Simulation summary

According to HSE06, a neutral missing Mg atom (V_Mg) in MgRh₂Si (magnesium rhodium silicide) in No. 123 (32-atom cell, from the pure elements) (remark: doubtful: it includes the strain energy of another functional's geometry) has a ΔE_f of 1.91 eV. According to r2SCAN, a neutral Se vacancy in HgZn3S3Se in R3m (32-atom cell, from the pure elements) has a ΔE_f of 2.19 eV. At the HSE06 level, a neutral P vacancy (site 4 of 7) in In3Ga5P7As in Cm (32-atom cell, from the pure elements) (remark: doubtful: it includes the strain energy of another functional's geometry) shows a ΔE_f of 3.26 eV. According to HSE06, a neutral missing O atom (V_O) (site 1 of 3) in Na₄FeO₃ (sodium iron oxide) in No. 9 (32-atom cell, from the pure elements) (remark: doubtful: it includes the strain energy of another functional's geometry) has a ΔE_f of 4.88 eV. According to TM, a neutral missing Ir atom (V_Ir) in Ir-Zn-Ga compound IrZnGa₄ in No. 140 (24-atom cell, from the pure elements) (remark: doubtful: it includes the strain energy of another functional's geometry) has a ΔE_f of 2.20 eV. At the r2SCAN level, a neutral Se self-interstitial (Seᵢ) in SeTeTlY in No. 187 (32-atom cell, from the pure elements) shows a ΔE_f of 0.45 eV. At the r2SCAN level, a neutral Ge-on-Te antisite (Ge_Te) (next to 1 Ag, 2 Ge and 3 La) in AgGeLaTe₃ in No. 11 (24-atom cell, from the pure elements) shows a ΔE_f of 2.50 eV. At the PBEsol level, a neutral missing B atom (V_B) in tungsten diboride (WB₂) in No. 166 (36-atom cell, B-rich) shows a ΔE_f of 3.76 eV.